Calculated properties

HSE predicts that a near-interface O vacancy in SiO2/4H-SiC(11-20) (1.7 Å into the amorphous SiO2 from interface 2, at a site bonded to 2 Si) (remark: one site in one model; one charge is only metastable; the carrier is trapped on other atoms nearby; the defect moves or rebonds away from this site; this method missed its lab check; includes rebonding) has a vertical transition level for charge -2 to -1 above the VBM of 4H-SiC of 2.83 eV, an E_relax after vertical transition (-2 → -1) of 0.90 eV and a configuration coordinate displacement ΔQ for the -1/-2 transition of 3.8 amu^½ Å.

harmonic transition-state theory on optB88-vdW//rev-vdW-DF2 gives the reaction Ru(C6H6)(chd)* → Ru(chd)* + C6H6* on Ru(10-15) (chd: 1,3-cyclohexadiene) (remark: the same calculation in rev-vdW-DF2 missed its lab check on barriers; no saddle, as the path falls straight to the products) a log10(kf/s⁻¹) at 200 °C of 13.0, a log10(kf/s⁻¹) at 300 °C of 13.1, a log10(kf/s⁻¹) at 400 °C of 13.1, a common logarithm of the rate constant of the back reaction in s⁻¹ per site, at 300 °C and unit coverages of -5.0 and a log10 of the fraction of gas-phase collisions with the surface that lead to reaction at 300 °C of 0.0.

HSE06 on r2SCAN geometries gives a Zn atom (bonded to 4 O; 2.39 Å from the defect) at an O vacancy (charge +2; the missing O was bonded to 1 In, 1 Ga and 1 Zn; nearest metals Ga at 1.7 Å, Zn at 2.4 Å, In at 2.9 Å, Zn at 3.1 Å and In at 3.6 Å) in a-InGaZnO4 (cooling rate 270 K/ps) (remark: such values missed their lab check; a learned potential made the glass; the structure isn't a minimum in HSE06) a ⁶⁷Zn NQCC (C_Q) of 23.7 MHz.

HSE06 + Boltzmann transport with a constant relaxation time gives SrNbO3 (space group Pnma, No. 62) (r2SCAN structure, axes a < c < b) (remark: the same calculation in r2SCAN missed its lab check on Hall coefficients for a constant mean free path) an ordinary Hall coefficient for B ∥ a and ωcτ ≪ 1 at 295 K (RH < 0 for electrons) of -3.03 ×10⁻¹⁰ m³/C, a weak-field ordinary Hall coefficient at 295 K with the magnetic field along the b axis of -2.94 ×10⁻¹⁰ m³/C, an ordinary weak-field Hall coefficient at 295 K with the field along the c axis (negative for electron-like carriers) of -3.00 ×10⁻¹⁰ m³/C and an ordinary Hall effect (OHE) coefficient averaged over orientations at 295 K (weak field, negative for electrons) of -2.99 ×10⁻¹⁰ m³/C.

r2SCAN-D4//ωB97X-D3(BJ) gives the gas-phase ion-pair formation e⁻ + HfF(NMe2) → HfF⁺ + NMe2⁻ + e⁻ (remark: not checked against measurements) a 0 K thermochemical threshold energy of 10.29 eV.

TASK gives a Si dangling bond back-bonded to three N atoms near the interface of Si3N4 on the polar faces of Al0.25Ga0.75N (5.1 Å into the amorphous Si3N4 from interface 2, the N face, (000-1), of Al0.25Ga0.75N against Si3N4) (remark: one site in one model; the glass itself may hold the carrier; the same calculation in HSE06 missed its lab check) a defect transition level (0/-1) above EV of Al0.25Ga0.75N of 3.02 eV.

ωB97M-V//ωB97X-D3(BJ) gives the gas-phase dissociative ionization e⁻ + GeCl(OH) → GeCl⁺ + OH + 2 e⁻ (remark: not checked against measurements) a 0 K thermochemical threshold energy of 11.75 eV.

ωB97M-V//ωB97X-D3(BJ) predicts that the gas-phase dissociation PMe2(NHMe)⁺ → PMe2⁺ + NHMe (remark: not checked against measurements) has a dissociation energy at 0 K of 3.67 eV.